Formula; System; Theory; Remark; Result
bare Mo(110); "reaction MoF6 → MoF5* + F* at a full inhibitor layer of butanal (bound by butanal → C4H7O* + ½ H2; 5.9 per nm²), 1.54 nm² cell"; rev-vdW-DF2//r2SCAN+rVV10; "not checked against measurements; the inhibitors move aside, over an unknown barrier"; reaction energy to the adsorbed products, relative to the separated reactants -0.60 eV
amorphous HfO2 with 6.7 OH per nm²; "reaction GaCl3 → GaCl2* + Cl* at a full inhibitor layer of aniline (bound by aniline + OH* → C6H6N* + H2O; 4.2 per nm²), 1.19 nm² cell"; r2SCAN+rVV10; "not checked against measurements; one patch of a glass that a learned potential made"; reaction energy to the adsorbed products, relative to the separated reactants -0.37 eV
clean copper (111) surface; "reaction 2 PC6H6O3* → PC6H6O2* + PC6H5O3* + HO* at a full inhibitor layer of phenylphosphonic acid (bound by PhPO3H2 → PC6H6O3* + ½ H2; 4.7 per nm²), surface cell area 1.48 nm²"; optB88-vdW//r2SCAN+rVV10; "r2SCAN+rVV10 missed its lab check on layers' densities and losses; other bonds change too; the products may lie far above their lowest places"; heat of reaction at the DFT energy level (ΔE), to adsorbed products 2.23 eV
clean ruthenium (0001) surface; "reaction Rh(acac)3 → C15H20O6Rh* + H* (by C-H scission; Rh(acac)3 = tris(acetylacetonato)rhodium) at a full inhibitor layer of (dimethylamino)trimethylsilane (bound by SiMe3(NMe2) → SiC5H14N* + ½ H2; 1.9 per nm²), less one molecule per cell,, surface cell area 1.57 nm²"; optB88-vdW//r2SCAN+rVV10; not checked against measurements; reaction energy to the adsorbed products, relative to the separated reactants -1.99 eV
amorphous SiO2 film surface with an areal OH density of 4.1/nm²; "reaction O-[C5H10F3Si]* + Ru(EtCp)2 → O-Ru(EtCp)* + [C5H10F3Si]EtCp (Ru(EtCp)2 = bis(ethylcyclopentadienyl)ruthenium) at a full inhibitor layer of (dimethylamino)dimethyl(3,3,3-trifluoropropyl)silane (bound by SiMe2(C2H4CF3)(NMe2) + H* → SiC5H10F3* + C2H7N; 2.1 per nm²), less one molecule per cell,, surface cell area 1.45 nm²"; rev-vdW-DF2//r2SCAN+rVV10; "not checked against measurements; one patch of a glass that a learned potential made; the slab has a lower form"; reaction energy to the adsorbed products, relative to the separated reactants 2.03 eV
clean TiN(100); "reaction [C2H5O]* + Mo(cht)(CO)3 → [C2H5O]Mo(cht)(CO)2* + CO (Mo(cht)(CO)3 = tricarbonyl(cycloheptatriene)molybdenum) at a full inhibitor layer of ethanol (bound by EtOH → C2H5O* + ½ H2; 6.7 per nm²), less one molecule per cell,, surface cell area 1.78 nm²"; r2SCAN+rVV10; "not checked against measurements; a spectator ligand has slipped on or left its metal"; "reaction energy to the adsorbed products, relative to the separated reactants 1.06 eV; ΔE_rxn (separated reactants → separated products) 1.67 eV"
bare Ir(111); "reaction RuCp2 → C10H9Ru* + H* (by C-H scission; RuCp2 = bis(cyclopentadienyl)ruthenium), 1.02 nm² cell"; optB88-vdW//r2SCAN+rVV10; not checked against measurements; annealed-surface reaction energy, separated reactants to adsorbed products -1.80 eV
hydroxylated monoclinic ZrO2(-111), with 4.5 bridging OH per nm², carrying the product of O-H* + Ru(EtCp)(NC4H4) → O-Ru(EtCp)* + pyrrole; reaction Ru(EtCp)* + H2 → RuH* + EtCpH, 1.33 nm² cell; ωB97M-V//r2SCAN+rVV10; "not checked against measurements; the precursor's own reaction is doubtful"; ΔE_rxn (separated reactants → separated products) 3.20 eV
amorphous Al2O3 film surface with an areal OH density of 7.2/nm²; "reaction O-H* + MoCl5 → O-MoCl4* + HCl at a full inhibitor layer of octylphosphonic acid (bound by OctPO3H2 → OctPO3H2*; 4.5 per nm²), less one molecule per cell,, surface cell area 1.11 nm²"; HSE06-D3(BJ)//r2SCAN+rVV10; "not checked against measurements; a product has no bond to the surface, and might desorb; a surface atom is drawn up, over an unknown barrier; one patch of a glass that a learned potential made; the reference layer relaxed to a lower form; the slab has a lower form"; ΔE_rxn (separated reactants → separated products) -0.92 eV
clean tungsten (110) surface; "reaction Y(MeCp)3 → C18H20Y* + H* (by C-H scission; Y(MeCp)3 = tris(methylcyclopentadienyl)yttrium) at a full inhibitor layer of aniline (bound by aniline → C6H6N* + ½ H2; 2.7 per nm²), less one molecule per cell,, surface cell area 1.48 nm²"; rev-vdW-DF2//r2SCAN+rVV10; not checked against measurements; reaction energy to the adsorbed products, relative to the separated reactants -1.59 eV